First-principles data

## Nd2MgIrO6 (P21/c)
r2SCAN meta-GGA results
EFG tensor eigenvalue V_zz for Mg: 0.69 ×10²¹ V/m²
EFG asymmetry parameter η at the Mg site: 0.22
Mg quadrupolar coupling constant C_Q (absolute value): 3.34 MHz
max. NQR freq. (Mg): 0.992 MHz

## WMoCr2 (P4/mmm)
r2SCAN meta-GGA results
computed E_g (with SOC): 0.00 eV